DFT results

Task: estimate the DFT (r2SCAN) result for tetragonal VCo5Ga2 [I4/mmm].
Answer: mean Bader charge (V) 1.05 e, mean Bader charge (Co) -0.29 e and mean Bader charge (Ga) 0.20 e

Task: estimate the DFT (r2SCAN) result for orthorhombic LaNi4Al [Cmmm].
Answer: unscreened plasma energy of free electrons 3.42 eV, least unscreened plasma energy over polarisations 3.04 eV, lowest plasmon 13.77 eV, plasmonic quality −ε1/ε2 at 633 nm 0.38, sunlight absorbed by an opaque piece 36 % and daylight through a 10 nm film 25 %